rhombohedral LaYGeI$_2$ in R3m, no. 160 was studied in DFT-LDA, where its calculated lowest direct band-gap energy E$_{dir}$ equals 0.353 eV. a (11$\bar{2}$0)-oriented rhombohedral Cd$_2$Zn$_3$S$_3$Se$_2$ surface in R3m, no. 160 (6.0 Å thick) was studied in MACE-MPA-0+D3(BJ) (machine-learned potential), where its E$_{surf}$ equals 0.55 J m-2. Within PBEsol+D3(BJ), a neutral Ga vacancy in InGaAl2O6 in R3 (40 atoms per supercell) is found to have a total magnetization of the cell of 3 Bohr magnetons and a maximum site-projected spin moment of 0.446 Bohr magnetons. Within HSE06@PBE, a (001)-oriented γ-TeO$_2$ surface (8.8 Å thick) is found to have a valence band maximum below the vacuum level of 7.89 eV.